formula, space group, system, functional, remark, result
potassium silver fluoride K3Ag2F7, #68, "neutral Ag vacancy, 24-atom cell, from the pure elements", vdW-DF-cx, doubtful: it includes the strain energy of another functional's geometry, defect formation enthalpy ΔHf 2.36 eV
calcium iridium silicide Ca3Ir2Si4, #12, "neutral Ir antisite on the Si site (next to 3 Ir), 27-atom cell, from the pure elements", r²SCAN+SOC, doubtful: it includes the strain energy of another functional's geometry, defect formation enthalpy ΔHf 1.92 eV
yttrium scandium indium nitride Y2Sc3In2N7, #107, -, PET-MAD-S 1.6 (machine-learned potential), -, bulk modulus B0 165 GPa
Zr4O, Pm-3m, -, r2SCAN, -, a 4.553 angstrom
cadmium mercury telluride Cd4HgTe5, #8, "(0 1 0) surface, 6.9 Å film", WC, doubtful: it includes the strain energy of another functional's geometry, surface energy 0.30 J m⁻²
magnesium lanthanum iridium germanide MgLaIrGe2, -, "(100) surface slab, about 12 Å thick", HSE06, -, work function 3.58 eV
CaLa2Ru, C2/m, "(100) surface, 18.8 Å film", rev-vdW-DF2, -, N(E) within ~0.2 eV of EF 0.775 states/eV per atom
Ca1 Ge2 O5, #55, "O-site As (site 1 of 4), 1 in 20", HSE06, doubtful, calculated largest Eg near the Fermi energy 1.017 eV
PdAu7Ag4 intermetallic, #2, "neutral Pd antisite on the Ag site (next to 3 Ag, 8 Au and 1 Pd), 24-atom cell, from the pure elements", HSE06, doubtful: it includes the strain energy of another functional's geometry, defect formation enthalpy ΔHf -0.25 eV
Au3SnBiSb, Cmcm, -, optB88-vdW, -, volume per atom 25.2 A^3/atom
Ge4 S4 Se1 Sn1, #8, -, HSE06, -, calculated largest Eg near the Fermi energy 0.414 eV; calculated E_gap (HOMO-LUMO) 0.414 eV
Al4 As1 P1 Sb2, #160, "Al-site Zn (next to 1 As and 3 P), 1 in 16", PET-OMat-S (machine-learned potential), -, energy of substitution 0.54 eV